r2SCAN run on A15 Mo3Al (221) surface finished: work function = 4.14 eV
r2SCAN run on Hf2Pd3Zn (11-20) surface (space group #164) finished: work function = 4.10 eV
r2SCAN run on Nb4NiSi (332) surface (space group #124), spin polarisation off finished: work function = 4.23 eV
r2SCAN run on La3Ni2B2N3 (112) surface (space group #139), spin polarisation off finished: work function = 2.32 eV
r2SCAN run on Ti2Re (11-20) surface (space group #164) finished: work function = 4.50 eV
r2SCAN run on hexagonal Laves phase ReBe2 (11-20) surface finished: work function = 5.08 eV
r2SCAN run on Ti5N2 (21-1) surface (space group #15) finished: work function = 3.21 eV
r2SCAN run on UAl (111) surface (space group #63) finished: work function = 3.90 eV
r2SCAN+rVV10 run on SrPtAs (space group P213), (100) surface finished: work function = 3.34 eV
r2SCAN run on HfAsTe (010) surface (space group #71) finished: work function = 4.93 eV
r2SCAN run on Mn2Fe3Al3 (010) surface (space group #71) finished: work function = 4.25 eV
r2SCAN run on Nb2Fe3Al (space group P63/mmc), (11-22) surface finished: work function = 4.14 eV